MoSi2 (space group I4/mmm), unsupported (101) film with a thickness of 0.59 nm, made, 6 atomic layers, both faces Si-terminated and cut 0.99 Å above the next Mo layer, with 7.4 N atoms/nm² adsorbed in an ordered layer on the top face, 300 K, current along [1-1-1]; r²SCAN (remark: not checked against measurements; partly reconstructed from the ideal cut; magnetic here, unlike the bulk, perhaps spuriously; functionals differ widely on its moments); ballistic conductance per unit width at E − E_F = -0.2 eV 3.74 G₀/nm; ballistic conductance per unit width at E − E_F = -0.1 eV 3.47 G₀/nm; ballistic conductance per unit width at E − E_F = +0.1 eV 3.54 G₀/nm; ballistic conductance per unit width at E − E_F = +0.2 eV 3.63 G₀/nm
IrAl3 (space group P6_3/mmc), unsupported (11-20) film with a thickness of 0.21 nm, made, 1 atomic layer, 300 K, current along [0001]; r²SCAN (remark: not checked against measurements; partly reconstructed from the ideal cut); ballistic conductance per unit width at E − E_F = -0.2 eV 2.06 G₀/nm; ballistic conductance per unit width at E − E_F = -0.1 eV 2.79 G₀/nm; ballistic conductance per unit width at E − E_F = +0.1 eV 1.93 G₀/nm; ballistic conductance per unit width at E − E_F = +0.2 eV 1.99 G₀/nm
TaN (space group Fm-3m), unsupported (100) film with a thickness of 3.08 nm, made, 14 atomic layers, 300 K, current along [011]; PBEsol on rescaled r2SCAN geometries (remark: not checked against measurements; partly reconstructed from the ideal cut); ballistic conductance per unit width at E − E_F = -0.2 eV 56.8 G₀/nm; ballistic conductance per unit width at E − E_F = -0.1 eV 58.8 G₀/nm; ballistic conductance per unit width at E − E_F = +0.1 eV 60.1 G₀/nm; ballistic conductance per unit width at E − E_F = +0.2 eV 60.0 G₀/nm
Os (space group P6_3/mmc), unsupported (11-20) film with a thickness of 3.01 nm, made, 22 atomic layers, 300 K, current along [0001]; PBEsol + non-self-consistent spin-orbit coupling on rescaled r2SCAN geometries (remark: not checked against measurements; functionals differ widely on its moments); ballistic conductance per unit width at E − E_F = -0.2 eV 33.9 G₀/nm; ballistic conductance per unit width at E − E_F = -0.1 eV 30.6 G₀/nm; ballistic conductance per unit width at E − E_F = +0.1 eV 32.2 G₀/nm; ballistic conductance per unit width at E − E_F = +0.2 eV 31.4 G₀/nm
Al2Cu (space group I4/mcm), unsupported (110) film with a thickness of 3.11 nm, made, 29 atomic layers, both faces Al-terminated and cut 1.35 Å above the next Al layer, with 4.9 N atoms/nm² adsorbed in an ordered layer on the top face, 300 K, current along [1-1-1]; r²SCAN (remark: not checked against measurements); ballistic conductance per unit width at E − E_F = -0.2 eV 23.1 G₀/nm; ballistic conductance per unit width at E − E_F = -0.1 eV 22.2 G₀/nm; ballistic conductance per unit width at E − E_F = +0.1 eV 22.7 G₀/nm; ballistic conductance per unit width at E − E_F = +0.2 eV 24.1 G₀/nm
Mo (space group Im-3m), unsupported (111) film with a thickness of 1.18 nm, made, 13 atomic layers, with 5.8 F atoms/nm² adsorbed in an ordered layer on the top face, 300 K, current along [10-1]; RPBE on rescaled r2SCAN geometries (remark: not checked against measurements); ballistic conductance per unit width at E − E_F = -0.2 eV 6.63 G₀/nm; ballistic conductance per unit width at E − E_F = -0.1 eV 6.86 G₀/nm; ballistic conductance per unit width at E − E_F = +0.1 eV 6.21 G₀/nm; ballistic conductance per unit width at E − E_F = +0.2 eV 4.84 G₀/nm
AlNb3 (space group Pm-3n), unsupported (110) film with a thickness of 0.64 nm, made, 7 atomic layers, both faces Nb-terminated and cut 0.92 Å above the next Al layer, 300 K, current along [1-10]; PBEsol on rescaled r2SCAN geometries (remark: not checked against measurements); ballistic Landauer conductance per width 4.07 G₀/nm; Sharvin conductance per unit area 0.494 ×10¹⁵ S/m²; ballistic G/A as a fraction of the bulk value 0.497; bulk-normalized conductivity (CRTA, same τ as bulk) 0.522